monoclinic Er2OBr3 in #12 | HSE06 (remark: 4f levels left out) | calculated Eg^dir 1.68 eV
thortveitite-type indium disilicate | r2SCAN shifted to the HSE06 gap | refractive index for 589 nm light polarised parallel to the c-axis 1.72 | n (E ∥ b, λ = 589 nm) 1.76 | index of refraction for 589 nm light polarized perpendicular to the bc-plane 1.79
U2O3Cl4 in C2/m | r2SCAN+rVV10 | electron effective mass me* at 2° from c 3.8 m_e | electron mass parallel to the b-axis 15 m_e | electron mass in a direction 2° away from the perpendicular to the b–c plane 17 m_e
tetragonal SrPdSn2Si (strontium palladium tin silicide) in #107 | r2SCAN | imaginary part of the dielectric constant due to interband transitions at 3 eV 17 | imaginary part of the dielectric constant due to interband transitions at 5 eV 5.1
La6MnTe2 in P-62m | r2SCAN+rVV10 | Mn-site Vzz 2.71 ×10²¹ V/m² | asymmetry parameter η of the Mn EFG tensor 0.00 | abs(CQ) for Mn 21.6 MHz | frequency of the uppermost Mn NQR line 6.48 MHz | Te-site Vzz -2.41 ×10²¹ V/m² | asymmetry parameter η of the Te EFG tensor 0.00
hexagonal BaAgAs (barium silver arsenide) in #194 | r2SCAN+rVV10 | Ba 5p orbital occupancy per atom 6.0 | Ba 5p-band center vs. VBM (occupied states) -13.83 eV | Ag 4d orbital occupancy per atom 9.8 | Ag 4d-band center vs. VBM (occupied states) -5.17 eV | As 4s orbital occupancy per atom 1.8 | As 4s-band center vs. VBM (occupied states) -10.67 eV
orthorhombic Pd-Au-Ga compound PdAu2Ga3 in #26 | r2SCAN | reflectance at 450 nm 67 % | reflectance at 550 nm 68 % | reflectance at 633 nm 66 % | reflectance at 650 nm 65 %
monoclinic HfZrTiNiPd3As4 in #6 | r2SCAN | mean atomic volume 17 Å^3/atom
trigonal CsCrVI6 (cesium chromium vanadium iodide) in #149 | r2SCAN+U+rVV10 | opposite-spin valence band edge below the VBM 0.70 eV | energy separation between the spin-up and spin-down conduction band minima 1.87 eV
trigonal BaMnAsO6 in #149 | r2SCAN+U | Ba-site Vzz -17.6 ×10²¹ V/m² | asymmetry parameter η of the Ba EFG tensor 0.00 | abs(CQ) for Ba 100 MHz | frequency of the uppermost Ba NQR line 50.2 MHz | Mn-site Vzz -1.84 ×10²¹ V/m² | asymmetry parameter η of the Mn EFG tensor 0.00
monoclinic C10H17N5O5 in #4 | HSE06 | calculated band gap Eg 5.2 eV
orthorhombic CsRbSe3 (cesium rubidium selenide) in #36 | r2SCAN+rVV10 | heat of formation -1.0 eV/atom